First-principles data

We ran hybrid DFT (HSE06) on an ordinary bond between two Si atoms with extra O close to where SiO$_2$ meets the (001) face of silicon (interface model 2) (1.9 Å into the Si from interface 1) (remark: one site in one model; not checked against measurements) and found that its energy gain on capture of a free O atom (positive if bound) without change of the charge state 0 is 7.25 eV, its E$_{bind}$ (isolated O atom reference, E$_F$ = E$_{VBM}$(Si), > 0 if bound) is 7.25 eV, its oxygen binding energy referenced to the free atom for a Fermi level in the middle of the silicon band gap (positive when bound) is 7.25 eV and its O detachment energy to a free atom (electron chemical potential at the Si conduction band bottom, positive if bound) is 7.25 eV. When a gallium dangling bond back-bonded to three N atoms with an O atom added, near the interface of Al$_2$O$_3$ on Al$_{0.25}$Ga$_{0.75}$N(0001) (0.8 Å into the Al0.25Ga0.75N from interface 1, the Ga face, (0001), of Al0.25Ga0.75N against Al2O3) is calculated with hybrid DFT (HSE06) (remark: one site in one model; the site was built around H, so may be tight; a lower structure may be missing; the passivant also bonds to other atoms; not checked against measurements), the energy gain on capture of a free O atom (positive if bound) without change of the charge state +1 is 1.94 eV, the energy gain on capture of a free O atom (positive if bound) without change of the charge state 0 is 4.06 eV, the energy gain on capture of a free O atom (positive if bound) without change of the charge state -1 is 6.45 eV, the binding energy of O in the p-type limit (E$_F$ at the Al$_{0.25}$Ga$_{0.75}$N VBM, free-atom reference, positive if bound) is 1.94 eV, the O binding energy relative to the gas-phase atom (positive when bound, E$_F$ midway between the VBM and CBM of Al$_{0.25}$Ga$_{0.75}$N) is 3.75 eV and the O binding energy E$_b$ (free-atom reference, positive if bound, E$_F$ at the Al$_{0.25}$Ga$_{0.75}$N CBM) is 6.45 eV. When a Si dangling bond (backed by two Si and one O) with added O near the interface of Al2O3 on Si(001) (0.6 Å into the Si from interface 2, the lower (001) face of Si against Al2O3) is calculated with HISS (remark: one site in one model; the site was built around H, so may be tight; a lower structure may be missing; the passivant also bonds to other atoms; not checked against measurements), the energy gain on capture of a free O atom (positive if bound) without change of the charge state -1 is 7.69 eV, the E$_{bind}$ (isolated O atom reference, E$_F$ = E$_{VBM}$(Si), > 0 if bound) is 6.50 eV, the oxygen binding energy referenced to the free atom for a Fermi level in the middle of the silicon band gap (positive when bound) is 7.61 eV and the O detachment energy to a free atom (electron chemical potential at the Si conduction band bottom, positive if bound) is 7.69 eV. When a Si dangling bond (backed by three O) with added O near the interface of SiO2 on Si0.75Ge0.25(110) strained to Si (4.3 Å into the amorphous SiO2 from interface 2) is calculated with HISS (remark: one site in one model; the site was built around H, so may be tight; a lower structure may be missing; not checked against measurements), the energy gain on capture of a free O atom (positive if bound) without change of the charge state 0 is 5.04 eV, the energy gain on capture of a free O atom (positive if bound) without change of the charge state -1 is 7.15 eV, the binding energy of O in the p-type limit (E$_F$ at the Si$_{0.75}$Ge$_{0.25}$ VBM, free-atom reference, positive if bound) is 4.27 eV, the O binding energy relative to the gas-phase atom (positive when bound, E$_F$ midway between the VBM and CBM of Si$_{0.75}$Ge$_{0.25}$) is 5.42 eV and the O binding energy E$_b$ (free-atom reference, positive if bound, E$_F$ at the Si$_{0.75}$Ge$_{0.25}$ CBM) is 6.21 eV. We ran hybrid DFT (HSE06) on an N vacancy with added O near the interface of HfO2 on GaN(0001) (1.5 Å into the GaN from interface 1, the Ga face, (0001), of GaN against HfO2) (remark: one site in one model; its depth differs with its charge; not checked against measurements) and found that its energy gain on capture of a free O atom (positive if bound) without change of the charge state -1 is 7.10 eV. We ran DFT (r2SCAN) on O added to a regular Ge-Ge bond near the nitridated GeO$_2$/Ge(001) interface (1.1 Å into the Ge from interface 2) (remark: one site in one model; its rebonding leaves an atom further out short of a bond; not checked against measurements) and found that its energy gain on capture of a free O atom (positive if bound) without change of the charge state +2 is 5.36 eV and its energy gain on capture of a free O atom (positive if bound) without change of the charge state +1 is 5.15 eV. We ran DFT (r2SCAN) on a silicon dangling bond back-bonded to three N atoms with an O atom added, near the interface of Si$_3$N$_4$ on the polar faces of GaN (1.0 Å into the amorphous Si3N4 from interface 2, the N face, (000-1), of GaN against Si3N4) (remark: one site in one model; the site was built around H, so may be tight; a lower structure may be missing; the passivant also bonds to other atoms; not checked against measurements) and found that its energy gain on capture of a free O atom (positive if bound) without change of the charge state 0 is 5.57 eV, its energy gain on capture of a free O atom (positive if bound) without change of the charge state -1 is 8.12 eV, its O binding energy relative to the gas-phase atom (positive when bound, E$_F$ midway between the VBM and CBM of GaN) is 5.40 eV and its O binding energy E$_b$ (free-atom reference, positive if bound, E$_F$ at the GaN CBM) is 7.76 eV. When the O-decorated V_S near the interface between amorphous HfO$_2$ and monolayer WS$_2$ (1.5 Å into the monolayer WS2 from interface 1) is calculated with HSE06+D3(BJ) (remark: one site in one model; not checked against measurements), the energy gain on capture of a free O atom (positive if bound) without change of the charge state 0 is 7.17 eV, the binding energy (positive if bound) relative to a free O atom, Fermi level at the VBM of monolayer WS$_2$ is 7.17 eV, the O binding energy vs. the free atom, positive when bound, E$_F$ at the 1L-WS$_2$ mid-gap is 7.17 eV and the binding energy of O relative to the free atom (positive = bound), Fermi energy at the conduction band edge of monolayer WS$_2$ is 6.63 eV.